Computed values

monoclinic ordered ZnGeSb0.5P1.5 (space group No. 5) by r²SCAN → CBM effective mass 0.20 mₑ
monoclinic BiTaO4 (space group No. 15) by PBEsol → ΔEf -2.27 eV atom⁻¹